{"formula": "BiTe", "sg": "Fm-3m, no. 225", "case": "+1.5% biaxial strain in the (001) plane, other dimensions held", "xc": "WC", "density of states N(E) averaged over approximately EF ± 0.2 eV [states/eV per atom]": 0.789, "Fermi-surface average of vF [10⁵ m/s]": 11.67, "energy difference ΔE with respect to the unstrained lattice [meV per atom]": 6.118, "⟨σ∥⟩ (tension positive) [GPa]": 2.011}
{"formula": "CrPd2Ag", "sg": "P4/mmm, no. 123", "case": "at 16 GPa", "xc": "DFT (LDA)", "density of states N(E) averaged over approximately EF ± 0.2 eV [states/eV per atom]": 0.760, "Fermi-surface average of vF [10⁵ m/s]": 3.033, "spin polarisation in the vicinity of the Fermi level [%]": 82.73, "maximum spin magnetic moment on a single atom [Bohr magnetons]": 3.109}
{"formula": "Ba2IrCuIn4", "sg": "Amm2, no. 38", "xc": "DFT (r2SCAN)", "density of states N(E) averaged over approximately EF ± 0.2 eV [states/eV per atom]": 0.500}
{"formula": "AlB4NP4", "sg": "R3m, no. 160", "xc": "DFT (r2SCAN)", "density of states N(E) averaged over approximately EF ± 0.2 eV [states/eV per atom]": 0.132}
{"formula": "Ru2NiAl3", "sg": "P4/mmm", "case": "+1.6% uniaxial strain along [001]", "xc": "DFT-PBEsol", "density of states N(E) averaged over approximately EF ± 0.2 eV [states/eV per atom]": 0.553, "energy difference ΔE with respect to the unstrained lattice [meV per atom]": 2.290, "stress along the uniaxial loading direction (positive for tension) [GPa]": 3.925}
{"formula": "AlB2-type NbB2", "sg": "P6/mmm, no. 191", "case": "+3.6% biaxial strain in the (10-10) plane, other dimensions held", "xc": "rSCAN", "density of states N(E) averaged over approximately EF ± 0.2 eV [states/eV per atom]": 0.383, "Fermi-surface average of vF [10⁵ m/s]": 7.648}
{"formula": "gupeiite (Fe3Si)", "case": "-4.5% uniaxial strain along [111], other dimensions held", "xc": "hybrid DFT (HSE06)", "density of states N(E) averaged over approximately EF ± 0.2 eV [states/eV per atom]": 0.263, "spin polarisation in the vicinity of the Fermi level [%]": -11.70, "maximum spin magnetic moment on a single atom [Bohr magnetons]": 2.905, "lab value": "unstrained Fe3Si (Cu2MnAl type, Fm-3m): ordered moment 2.15 μB (for Fe, Fe II site)"}
{"formula": "PdAu2Zn2", "sg": "R-3m, no. 166", "xc": "MVS", "density of states N(E) averaged over approximately EF ± 0.2 eV [states/eV per atom]": 0.222}